Formula; Case; Theory; Force pulling the OH fragment back toward the surface at 6.15 fs [eV/Å]; Force pulling the OH fragment back toward the surface at 13.6 fs [eV/Å]; Force pulling the OH fragment back toward the surface at 22.52 fs [eV/Å]; Force pulling the OH fragment back toward the surface at 34.52 fs [eV/Å]; Force pulling the OH fragment back toward the surface at 49.52 fs [eV/Å]; Force pulling the OH fragment back toward the surface at 67.52 fs [eV/Å]
α-cristobalite SiO2(101) with 2.4 trimethylsilyl ether groups/nm² and 2.4 OH/nm²; recoil ejection of OH from the surface, 1.63 nm² cell, 0 K, one simulation of a 7.402 eV kick along the outward normal to the whole OH unit, which is anchored by 1 O-Si bond and whose O sits 4.38 Å below the top atom; r2SCAN molecular dynamics; 4.67; 3.70; 2.03; 1.01; 0.65; 0.30